Calculated properties

The (001) facet of C3 Hf2 V2 [C2/m, No. 12] (5.0 Å thick film) was studied in DFT (PBEsol), where its nearest-neighbor distance averaged over all atoms equals 2.045 Å, its film thickness t from the outermost nuclear positions equals 3.224 Å and its minimum nearest-neighbour distance equals 1.923 Å.
Within HSE06 hybrid DFT, the (010) facet of Al4 As2 Ga1 Sb3 [Cm, No. 8] (8.4 Å thick film) is found to have a nearest-neighbor distance averaged over all atoms of 2.525 Å, a film thickness t from the outermost nuclear positions of 7.144 Å and a minimum nearest-neighbour distance of 2.429 Å.
The (11-20) facet of Bi1 In1 Te2 [R-3m, No. 166] (4.5 Å thick film) was studied in r2SCAN meta-GGA, where its nearest-neighbor distance averaged over all atoms equals 2.979 Å, its film thickness t from the outermost nuclear positions equals 2.303 Å and its minimum nearest-neighbour distance equals 2.894 Å.
The (10-11) facet of Cu2 Ni1 Sn4 [R-3m, No. 166] (10.8 Å thick film) was studied in r2SCAN meta-GGA, where its nearest-neighbor distance averaged over all atoms equals 2.566 Å, its film thickness t from the outermost nuclear positions equals 9.309 Å and its minimum nearest-neighbour distance equals 2.468 Å.
The (10-10) facet of Al5 V1 [P6_322, No. 182] (12.6 Å thick film) was studied in r2SCAN meta-GGA (remark: doubtful), where its nearest-neighbor distance averaged over all atoms equals 2.700 Å, its film thickness t from the outermost nuclear positions equals 11.15 Å and its minimum nearest-neighbour distance equals 2.673 Å.
Within DFT (PBEsol), the (110) facet of Al1 Au1 Cu1 Mn1 [F-43m, No. 216] (4.3 Å thick film) is found to have a nearest-neighbor distance averaged over all atoms of 2.599 Å, a film thickness t from the outermost nuclear positions of 2.326 Å and a minimum nearest-neighbour distance of 2.572 Å.
Within DFT (PBEsol), the (001) facet of α-BaCu2Se2 (16.0 Å thick film) is found to have a nearest-neighbor distance averaged over all atoms of 2.549 Å, a film thickness t from the outermost nuclear positions of 14.29 Å and a minimum nearest-neighbour distance of 2.330 Å.
An atomically thin sheet of Hf3 Pt1 S8 [P2/m, No. 10] (2 monolayers) was studied in r2SCAN+D3(BJ), where its nearest-neighbor distance averaged over all atoms equals 2.488 Å, its height difference Δz between the highest and lowest atoms equals 8.852 Å and its average interlayer distance d equals 5.902 Å.
Within DFT (PBEsol), the (11-20) facet of Bi1 F6 In1 [R-3, No. 148] (11.7 Å thick film) is found to have a nearest-neighbor distance averaged over all atoms of 2.067 Å, a film thickness t from the outermost nuclear positions of 12.01 Å and a minimum nearest-neighbour distance of 1.943 Å.
The (001) facet of Mo2 Nb3 W1 [Imma, No. 74] (6.8 Å thick film) was studied in r2SCAN meta-GGA, where its nearest-neighbor distance averaged over all atoms equals 2.747 Å, its film thickness t from the outermost nuclear positions equals 4.491 Å and its minimum nearest-neighbour distance equals 2.728 Å.
Within r2SCAN meta-GGA, the (110) facet of Ag1 Au5 Zn4 [P4/mmm, No. 123] (4.3 Å thick film) is found to have a nearest-neighbor distance averaged over all atoms of 2.629 Å, a film thickness t from the outermost nuclear positions of 2.761 Å and a minimum nearest-neighbour distance of 2.612 Å.
The (001) facet of Mg1 O6 Si2 Zn1 [C2/c, No. 15] (9.9 Å thick film) was studied in HSE06 hybrid DFT, where its nearest-neighbor distance averaged over all atoms equals 1.677 Å, its film thickness t from the outermost nuclear positions equals 8.723 Å and its minimum nearest-neighbour distance equals 1.547 Å.
The (110) facet of Ag1 Sc2 Zr2 [I4/mmm, No. 139] (6.7 Å thick film) was studied in r2SCAN meta-GGA, where its nearest-neighbor distance averaged over all atoms equals 2.949 Å, its film thickness t from the outermost nuclear positions equals 4.518 Å and its minimum nearest-neighbour distance equals 2.892 Å.
Within r2SCAN meta-GGA, the (100) facet of Cl1 Cu1 I1 [P-1, No. 2] (12.1 Å thick film) is found to have a nearest-neighbor distance averaged over all atoms of 2.351 Å, a film thickness t from the outermost nuclear positions of 11.22 Å and a minimum nearest-neighbour distance of 2.220 Å.
The (100) surface of Ta5WC6 [C2/m] (14.1 Å film) was studied in r2SCAN meta-GGA, where its nearest-neighbor distance averaged over all atoms equals 2.162 Å, its film thickness t from the outermost nuclear positions equals 12.72 Å and its minimum nearest-neighbour distance equals 2.085 Å.
The (010) facet of K1 Na1 Pd1 S2 [Cmc2_1, No. 36] (22.0 Å thick film) was studied in HSE06 hybrid DFT, where its nearest-neighbor distance averaged over all atoms equals 2.596 Å, its film thickness t from the outermost nuclear positions equals 21.11 Å and its minimum nearest-neighbour distance equals 2.348 Å.
The (010) facet of Nb1 Rh1 [P2_1/m, No. 11] (9.1 Å thick film) was studied in r2SCAN meta-GGA, where its nearest-neighbor distance averaged over all atoms equals 2.616 Å, its film thickness t from the outermost nuclear positions equals 6.811 Å and its minimum nearest-neighbour distance equals 2.614 Å.
Within r2SCAN meta-GGA, the (110) surface of Cs2Hg3Ge2S8 [P-1] (8.0 Å film) is found to have a nearest-neighbor distance averaged over all atoms of 2.418 Å, a film thickness t from the outermost nuclear positions of 7.861 Å and a minimum nearest-neighbour distance of 2.120 Å.
The (11-20) facet of Cd1 S2 Te3 Zn4 [R3m, No. 160] (4.2 Å thick film) was studied in HSE06 hybrid DFT, where its nearest-neighbor distance averaged over all atoms equals 2.414 Å, its film thickness t from the outermost nuclear positions equals 2.797 Å and its minimum nearest-neighbour distance equals 2.265 Å.
The (001) facet of B3 Nb2 [Cmcm, No. 63] (9.3 Å thick film) was studied in r2SCAN meta-GGA, where its nearest-neighbor distance averaged over all atoms equals 2.020 Å, its film thickness t from the outermost nuclear positions equals 7.761 Å and its minimum nearest-neighbour distance equals 1.758 Å.
The (100) facet of Ni2 Si1 [P4/nmm, No. 129] (8.5 Å thick film) was studied in r2SCAN meta-GGA, where its nearest-neighbor distance averaged over all atoms equals 2.235 Å, its film thickness t from the outermost nuclear positions equals 6.916 Å and its minimum nearest-neighbour distance equals 2.215 Å.
The (010) surface of CuPS [Pnma] (5.3 Å film) was studied in r2SCAN meta-GGA, where its nearest-neighbor distance averaged over all atoms equals 2.118 Å, its film thickness t from the outermost nuclear positions equals 3.992 Å and its minimum nearest-neighbour distance equals 2.070 Å.
Within DFT (PBEsol), the (110) facet of Cu2 Ga1 Mn1 [Fm-3m, No. 225] (4.1 Å thick film) is found to have a nearest-neighbor distance averaged over all atoms of 2.521 Å, a film thickness t from the outermost nuclear positions of 2.296 Å and a minimum nearest-neighbour distance of 2.509 Å.
Within DFT (PBEsol), the (010) facet of Mn2 S4 Ti1 [C2/m, No. 12] (4.9 Å thick film) is found to have a nearest-neighbor distance averaged over all atoms of 2.248 Å, a film thickness t from the outermost nuclear positions of 4.273 Å and a minimum nearest-neighbour distance of 2.183 Å.